Calculated properties

SnS-type single-layer SnGeSSe (top sublayer Ge + S, bottom sublayer Sn + Se), uniform polarization reversal at fixed lattice, s is the path length over all atoms | r2SCAN+rVV10 (remark: not checked against measurements) | ΔE(s = 0 → 1.6 Å) 188.5 meV per 4-atom cell | ΔE(s = 0 → 1.78 Å) 58.7 meV per 4-atom cell | ΔE(s = 0 → 1.99 Å) 0.0 meV per 4-atom cell